Simulation summary

compound, space group, case, theory, remark, result
HgZnCd6S6Te2, P1, -, PBEsol, -, average volume per atom 26.3 Å^3/atom
NbMo2TiTe3Se5, Pm, -, r2SCAN+rVV10, -, E_form -0.69 eV per atom
Sn2Zn2Ca, P4/nmm, "neutral antisite Sn on the Ca sublattice, 30 atoms per supercell", LDA, -, "near-Fermi-level density of states (DOS, window half-width ≈ 0.4 eV) 0.278 states/eV per atom"
InCoRhHf, I-4m2, -, PBEsol, -, a 4.460 Å; c lattice constant 6.294 Å
AgSrBa2, R3m, "(11-20)-oriented surface, d_slab = 6.8 Å", r2SCAN+D3(BJ)-ATM, -, work function φ 2.46 eV
Ga6NiCa, P4/mmm, "Cd atom occupying a Ga lattice site (5-fold site), 1 in every 24 substituted", PBEsol, "doubtful: the average over energy may be far from the value at the Fermi level itself, and can even change the other way", "near-Fermi-level density of states (DOS, window half-width ≈ 0.4 eV) 0.285 states/eV per atom"
PdMnS2, R-3m, "(11-20)-oriented surface, d_slab = 9.3 Å", r2SCAN, -, surface energy per unit area 0.48 J m⁻²
HfTiNbN3, P3m1, "(11-20) surface, 9.3 Å film", BLYP, -, work function φ 2.54 eV